Ga2AlAsSb2 (P3m1) / PBE+D3(BJ) / volume per atom 26.7 Å^3/atom
Sm2TiAlO6 (P4/mmm), at 1.5 GPa / MACE-MPA-0 (machine-learned potential) / volume per atom 11.2 Å^3/atom
SrPbTi2O6 (Pmm2) / CHGNet 0.3.0 (machine-learned potential) / volume per atom 13.0 Å^3/atom
Sc2TiSiO7 (Cm), uniaxial strain ε = -0.5% along [100] / rigid-ion Morse (force field) / volume per atom 12.5 Å^3/atom
Zn2SnSe2Te (P3m1), at 1.5 GPa / PET-MAD-S 1.6 (machine-learned potential) / volume per atom 26.4 Å^3/atom
InGaAs2 (P3m1) / PET-OMat-S (machine-learned potential) / volume per atom 26.8 Å^3/atom
Pt7NiGe2Si6 (Pm), uniaxial strain ε = +0.8% along [100] / LDA / volume per atom 14.7 Å^3/atom
GaAlN2 (Pmc2_1) / LDA / volume per atom 10.7 Å^3/atom
MoWO5 (I4mm) / PBEsol / volume per atom 17.6 Å^3/atom
Li4MgPbO4 (C2/m) / PBEsol / volume per atom 11.5 Å^3/atom
WMo2 (P-3m1) / PET-OMat-S (machine-learned potential) / volume per atom 15.9 Å^3/atom
Cd2SSe (R3m), +1% biaxial strain parallel to (0001) / SevenNet-0+D3(BJ) (machine-learned potential) / volume per atom 27.2 Å^3/atom